Compound & Symmetry & Method & Unit-cell parameter a [Å] & Unit cell dimension b [Å] & c-axis length [Å] & Volumetric mass density [g cm⁻³] & ⟨dNN⟩ [Å] \\
\hline
NdOCl & Cmme & DFT (PBE) & 5.661 & 5.696 & 6.931 & 5.816 & 2.604 \\